* Rb2SiAs2 [No. 72]: Boltzmann equation in r2SCAN ratio of coherence conductivity κ_c to total lattice thermal conductivity κ_L at room temperature (BTE with the r2SCAN functional) 8.01 %, ratio of largest to smallest principal lattice thermal conductivity at room temperature from the phonon Boltzmann equation at the r²SCAN level 3.70, lowest directional κ_L at room temperature (r2SCAN, phonon BTE) 0.67 W/mK, mean fractional phonon linewidth ⟨Γ/ω⟩ at room temperature from r²SCAN 2.7 %, orientationally averaged κ_lat at room temperature from r2SCAN 1.32 W/mK